crystal & symmetry & theory & orientationally averaged effective hole mass (harmonic average) [m_e] \\
\hline
Ge5Si7 & P3m1 & DFT (LDA) & 0.164 \\